First-principles data

When a (010) slab of TiHfSi4 [Amm2] (thickness t = 7.2 Å) is calculated with WC, the work function is 4.56 eV. When a (11-20) slab of HfNb2TaC3 [R3m] (thickness t = 7.9 Å) is calculated with DFT-PBE, the work function is 3.53 eV. When a (11-20) slab of CoTe (cobalt(II) telluride) [P6_3/mmc] (thickness t = 7.9 Å) is calculated with DFT-PBEsol, the work function is 4.63 eV. We ran DFT-r2SCAN on a (100) slab of NbTiO4 [Cmmm] (thickness t = 6.6 Å) and found that its work function is 4.66 eV. When the (100) surface of CrCoCu [Imm2] (3.7 Å film) is calculated with DFT-PBEsol (remark: doubtful), the work function is 4.44 eV. When a (001) slab of PdCo [C2/m] (thickness t = 17.5 Å) is calculated with BLYP, the work function is 4.39 eV. When a 2D slab of Sn2Si2S2TeSe5 is calculated with DFT-PBEsol (remark: doubtful), the work function is 5.39 eV. We ran DFT-PBEsol on a (100) slab of PtIrSi2 [Pmn2_1] (thickness t = 7.1 Å) and found that its work function is 4.95 eV. When a (100) slab of PtCoSi2 [Pmn2_1] (thickness t = 10.3 Å) is calculated with DFT-PBEsol, the work function is 4.82 eV. When the (110) surface of MoB4 [Immm] (15.2 Å film) is calculated with DFT-PBEsol, the work function is 5.16 eV. We ran DFT-PBEsol on the (100) surface of Sr2Pb3 [P4/mbm] (16.9 Å film) and found that its work function is 3.13 eV. We ran DFT-PBE on a film with its surfaces parallel to the (100) planes of WGeSi (thickness ≈ 8 Å) and found that its work function is 4.83 eV. When the (010) surface of AuCuIn8 [C222] (12.2 Å film) is calculated with DFT-PBE, the work function is 3.96 eV. When a (010) slab of NiPdSi2 [Pmn2_1] (thickness t = 5.4 Å) is calculated with DFT-PBEsol, the work function is 4.98 eV. When a (11-20) slab of MoWN2 [P-6m2] (thickness t = 8.5 Å) is calculated with DFT-PBEsol, the work function is 4.48 eV. When a (11-20) slab of Co3Si2 [P-6m2] (thickness t = 3.8 Å) is calculated with DFT-PBEsol, the work function is 4.94 eV.